pristine AlN (10-10) facet, W atom (in C6O5W; bonded to 6 C, and to Al of the surface) of reacted W(CO)6 (split into C6O5W (on Al and N) and O (on Al)), θ = 1.08 nm⁻² by r2SCAN+rVV10 (remark: other products may be lower) -> shortest bond length W-C 1.93 Å, longest bond length W-C 2.23 Å, bond length W-Al (to the surface) 3.02 Å, height above the adsorbate-free surface's top heavy atom 2.9 Å